| Compound | System | Functional | Remark | Result |
|---|---|---|---|---|
| hydroxylated monoclinic HfO2(-111), with 2.3 terminal OH and 2.3 bridging OH per nm² | reaction O-H* + Ni(iPr-amd)2 → O-Ni(iPr-amd)* + HiPr-amd (first ligand exchange; iPr-amd = N,N'-diisopropylacetamidinato), 1.31 nm² cell | r2SCAN+rVV10 | - | ZPE contribution to the overall reaction energy, with reactants and products both at infinite separation 0.06 eV |
| NH₂/OH/NH-terminated a-Si₂N₂O (1.7, 3.4 and 3.4 groups/nm², respectively) | etch step (*N)(*O)2Si(OH) + H2O(g) → (*O)2Si(OH)2 + *NH (H2O breaking the Si-N back bond, with a neighbouring group of the surface as the proton's relay), reacting Si initially has nearest neighbors O at 1.62, 1.63 and 1.63 Å and N at 1.71 Å and loses its bond to the one at 1.71 Å, 1.18 nm² cell | r2SCAN+rVV10 | its edge-sharing tetrahedra may be unusually reactive; one patch of a glass that a learned potential made; one site of one small amorphous model; the surface is metastable, as it has a lower form | change in zero-point energy from the separated reactants to the product 0.14 eV |
| (0001) surface of β-Si₃N₄ with 6.0 NH₂ nm⁻² and 6.0 NH nm⁻² | etch step (*N)Si(OH)3 + H2O(g) + NH3(g) → *NH + NH3(g) + Si(OH)4(g) (H2O breaking the last Si-N back bond, with NH3 as the proton's relay; once the site has reacted with 2 H2O), 1.50 nm² surface cell | r2SCAN+rVV10 | - | ZPE(separated products) − ZPE(separated reactants) 0.04 eV |
| Si(100)-(2×1), with one F on each dimer atom | etch step Cl(g) → Cl (on the site's own Si), with the surface's Si-Si parted (the first reaction of Cl• near the Si-Si dimer bond of (*Si)2(*SiF)SiF), 1.18 nm² cell | r2SCAN+rVV10 | the path was followed in a higher electronic state; without the halogen atom's spin-orbit coupling | zero-point vibrational energy correction to the reaction energy, separated reactants to product 0.03 eV |
| amorphous ZnSnO3 | reaction Zn-O + H2O → Zn-OH + H-O of one molecule with one Zn-O bond, at one 1.99 Å bond picked as typical, with the attacked Zn bonded to 4 O, and the leaving O to 4 Zn at angles of 90°, 109° and 113° to the bond | r2SCAN+rVV10 | a learned potential made the glass; other bonds change too; the energy may include a settling of the glass; the search may have missed a lower form | ΔE_ZPE for the reaction (starting from the free gas and the empty glass) 0.13 eV |
| vitreous Ga₂O₃ | reaction Ga-O + H2S → Ga-SH + H-O of one molecule with one Ga-O bond, one bond chosen for a low-lying TS, d(Ga–O) = 1.91 Å, ∠Ga–O–Ga = 120° and 121° from this bond, 5 O on the attacked Ga, 3 Ga on the leaving O | r2SCAN+rVV10 | a learned potential made the glass; other bonds change too; the attacked bond doesn't fully break | ΔE_ZPE for the reaction (starting from the free gas and the empty glass) 0.18 eV |
| amorphous InGaZnO₄ surface with 6.9 OH groups per square nanometer | reaction OH* + aniline → NHPh* + H2O (surface group's replacement), 1.16 nm² supercell | r2SCAN+rVV10 | one patch of a glass that a learned potential made; other bonds change too | ΔE_ZPE of reaction, separated products minus separated reactants -0.05 eV |
| Ta(110) with 0.8 Br per nm² on its terrace | etch step *TaBr + *Br → TaBr2(g) (the Ta is an adatom, and takes Br from the terrace), 1.23 nm² cell | r2SCAN+rVV10 | the open-shell product is less sure | zero-point correction to the reaction energy to the separated products -0.04 eV |
| pristine (110) facet of rutile-phase GeO₂ | etch step *GeBr2 + HBr(g) → *GeBr2-Br + H (on 1 O) (HBr splitting its H-Br bond; once the site has reacted with 2 HBr), 1.07 nm² surface cell | r2SCAN+rVV10 | other bonds change too; sensitive to the slab's thickness; the product isn't quite the equation's | change in zero-point energy from the separated reactants to the product 0.14 eV |
| α-cristobalite SiO₂(101) at a hydroxyl coverage of 4.9 nm⁻² (one OH per silanol Si) | reaction Zr-O-H* + InMe3 → Zr-O-InMe2* + CH4 (next cycle's ligand exchange; following O-H* + ZrCl4 → O-ZrCl3* + HCl and then O-ZrCl3* + H2O → O-ZrCl2(OH)* + HCl and then O-ZrCl2(OH)* + H2O → O-ZrCl(OH)2* + HCl and then O-ZrCl(OH)2* + H2O → O-Zr(OH)3* + HCl; the grafted Zr is bonded to one O and one OH of the surface), 1.63 nm² supercell | r2SCAN+rVV10 | other bonds change too | ΔE_ZPE of reaction, separated products minus separated reactants 0.06 eV |
| vitreous La₂Si₂O₇ | reaction La-O + HBr → La-Br + H-O of one molecule with one La-O bond, one site picked for a low TS, d(La–O) = 2.4 Å, CN(attacked La) = 9 O, CN(leaving O) = 1 Si + 2 La, angles to the bond at O = 103°, 134° | r2SCAN+rVV10 | a learned potential made the glass; other bonds change too; the molecule falls apart with no barrier; the attacked bond doesn't fully break | ΔE_ZPE for the reaction (starting from the free gas and the empty glass) 0.16 eV |
| Re(0001) with 1.0 Cl per nm² on its terrace | etch step *ReO3 + *Cl → ReO3Cl(g) (the Re is an adatom, and takes Cl from the terrace), 1.05 nm² cell | r2SCAN+rVV10 | - | zero-point correction to the reaction energy to the separated products 0.00 eV |
| Si(110) slab with the remaining surface sites capped by H atoms | reaction AsH2* + H* → AsH* + H2(g) (elimination from an adsorbed fragment; the group's H leaves with the other site's H) at two bonded surface atoms (Ge-AsH2 and Ge-H), 1.25 nm² supercell | r2SCAN+rVV10 | the path's product lies well above the lowest | zero-point correction to the reaction energy to the separated products -0.16 eV |
| hydrogen-containing amorphous carbon (36 at.% H, cell formula C₉₆H₅₄) | reaction C=C + HBr → C(Br)-CH of one molecule with one C=C bond, at one 1.37 Å bond picked for a low product, with the attacked C bonded to 1 H and 2 C, and the double bond's other C to 3 C at angles of 108° and 127° to the bond | r2SCAN+rVV10 | the glass is a bond-switching model | ΔE_ZPE for the reaction (starting from the free gas and the empty glass) 0.20 eV |
| amorphous SiBCN with 8 at.% H (Si₂₈B₂₄N₅₄C₈H₁₀ model) | reaction Si-C + CH3OH → Si-OCH3 + H-C of one molecule with one Si-C bond, a single typical 1.9 Å bond between the attacked Si (bound to 3 N, 1 C) and the leaving C (bound to 2 B, 2 Si, angles to the bond 99°, 107°, 119°) | r2SCAN+rVV10 | the glass is a bond-switching model; this glass's gap and easiest reactions may be those of defects | ΔE_ZPE for the reaction (starting from the free gas and the empty glass) 0.16 eV |
| hydroxylated α-Al₂O₃(11̄02) surface with 4.1 nm⁻² terminal and 4.1 nm⁻² bridging OH | reaction O-H* + TiCl4 → O-TiCl3* + HCl (first ligand exchange), 1.22 nm² supercell | r2SCAN+rVV10 | other bonds change too | ΔE_ZPE of reaction, separated products minus separated reactants -0.08 eV |
| otherwise clean Ge(001)-2×1 | reaction SiHCl2* → SiHCl* + Cl* (decomposition of an adsorbed fragment; the group's Cl moves to a surface Ge atom that is bonded to its site, and its Si atom bonds to a surface Ge atom that is bonded to its site) at neighbouring atoms of two dimers in one row (Ge-SiHCl2 and Ge-H), 2.56 nm² cell | r2SCAN+rVV10 | a state with two lone dangling bonds may have a lower, spin-polarized form; the reference surface relaxed to a lower form | zero-point correction to ΔE_rxn -0.01 eV |
| α-AlF₃(011̄2) at its fivefold-coordinated site | ligand transfer F* + SOCl2 → Cl* + SOFCl, which hands Cl to a top Al atom (originally bonded to 5 F), 1.92 nm² surface cell | r2SCAN+rVV10 | the ligand ends on another atom | ZPE(separated products) − ZPE(separated reactants) 0.00 eV |
| amorphous LaAlO3 | reaction Al-O + H2 → Al-H + H-O of one molecule with one Al-O bond, at one 1.78 Å bond picked for a low transition state, with the attacked Al bonded to 4 O, and the leaving O to 3 Al and 1 La at angles of 91°, 92° and 175° to the bond | r2SCAN+rVV10 | a learned potential made the glass; other bonds change too; the attacked bond doesn't fully break | ΔE_ZPE for the reaction (starting from the free gas and the empty glass) 0.24 eV |